DFT results

## low-density amorphous InGaZnO4 (5.24 g/cm³), O atom (bonded to 1 In and 2 Ga at 1.87 to 2.20 Å), defect-free, quenched sample 7
r2SCAN results
remark: such values missed their lab check; a learned potential made the glass
quadrupole coupling C_Q of ¹⁷O: 3.16 MHz
field-gradient asymmetry η: 0.77